DFT-r2SCAN run on In-Ga-O in the amorphous phase (In:Ga at. ratio 1:2), Ga atom (bonded to 4 O; 3.76 Å from the defect) at interstitial H (charge +1; as a hydroxyl; nearest metals Ga at 2.4 Å, In at 2.8 Å, Ga at 2.8 Å, In at 3.0 Å and Ga at 3.1 Å) (remark: such values missed their lab check; a learned potential made the glass) finished: ⁷¹Ga NMR quadrupolar coupling parameter C_Q = 13.0 MHz, asymmetry parameter of the nuclear quadrupole interaction = 0.22
HSE06 on r²SCAN geometries run on amorphous Ga-Zn oxide (Ga:Zn = 5:1), Ga atom (bonded to 4 O at 1.80 to 1.85 Å), defect-free, quenched sample 7 (remark: such values missed their lab check; a learned potential made the glass) finished: ⁷¹Ga NMR quadrupolar coupling parameter C_Q = 13.7 MHz